First-principles data

Task: estimate the DFT (PBEsol) result for CrMnFeNi5 (Immm) (remark: doubtful).
Answer: energy of mixing from CrFe2Ni5 and CrMn2Ni5 in the I4/mmm structure -6.449 meV/atom, Poisson's ratio (Hill average) 0.273, longitudinal speed of sound in a polycrystal 6.366 km/s, transverse speed of sound in a polycrystal 3.557 km/s and elastic Debye temperature 532.9 K